Computed values

r2SCAN-D4/SMD//B3LYP-D4 predicts that the aqueous-phase attack of the HF₂⁻ ion that cleaves the Si–N bond of Si(OH)₃-NHSiH₃ (a cluster representing silicon nitride) (etchant at 1 mol/L, no additional explicit waters, associative path) (remark: this method missed its lab check; the change with temperature is unreliable; with so few waters the barrier may be far off; ωB97M-V's Si-N barriers are far below those from measured etch rates) has a log10 of the Eyring rate per bond in s⁻¹ (80 °C, 1 mol/L of etchant) of 6.5.